Computed values

- reaction Ir(MeCp)(chd)(g) + 6 HCOOH(g) → Ir(s) + C6H6(g) + 12 CO(g) + 21/2 H2(g), chd: 1,3-cyclohexadiene: ωB97M(2) with measured sublimation enthalpies (remark: the same calculation in ωB97M-V missed its lab check) reaction enthalpy at 298 K 9.36 eV
- the reaction Pt(CH3)2(CO)2(g) + 3/2 N2H4(g) → Pt(s) + 2 CO(g) + 2 H2(g) + 3/2 N2(g) + 2 CH4(g): ωB97M-V with measured sublimation enthalpies (remark: this method missed its lab check) reaction enthalpy at 298 K -2.96 eV
- the reaction Rh(C2H4)2(acac)(g) + 47/4 O2(g) → Rh(s) + 9 CO2(g) + 15/2 H2O(g), acac: acetylacetonate: CCSD(T) with measured sublimation enthalpies reaction enthalpy at 298 K -52.66 eV
- W(C6H6)2 (g) + 12 HCOOH (g) = W (s) + 24 CO (g) + 18 H2 (g): CCSD(T) with measured sublimation enthalpies reaction enthalpy at 298 K 14.96 eV
- reaction MoF5(g) + 13/4 SiH3N(CH3)2(g) → MoSi2(s) + 5/4 SiF4(g) + 13/4 HN(CH3)2(g) + 13/4 H2(g): CCSD(T) with measured sublimation enthalpies and rev-vdW-DF2's formation energy of the solid reaction enthalpy at 298 K -8.81 eV
- the reaction Ru(CH2CHCH2)2(cod)(g) + 4 chd(g) → Ru(s) + 4 cyclo[CH2CH2CH2CH2CHCH](g) + 7/3 C6H6(g), chd: 1,3-cyclohexadiene, cod: 1,5-cyclooctadiene: ωB97M(2) with measured sublimation enthalpies (remark: the same calculation in ωB97M-V missed its lab check) reaction enthalpy at 298 K -4.67 eV
- reaction 2 Cu(P(CH3)3)(acac)(g) → Cu(s) + Cu(acac)2(g) + 2 P(CH3)3(g), acac: acetylacetonate: ωB97M-V with measured sublimation enthalpies (remark: this method missed its lab check) reaction enthalpy at 298 K 0.35 eV
- the reaction 2 Ni(EtCp)2(g) + 3 Al(C2H5)3(g) → Ni2Al3(s) + 4 cyclo[C(CHCH3)CHCHCHCH](g) + 9 C2H4(g) + 13/2 H2(g): ωB97M-V with measured sublimation enthalpies and rev-vdW-DF2's formation energy of the solid (remark: this method missed its lab check) reaction enthalpy at 298 K 7.64 eV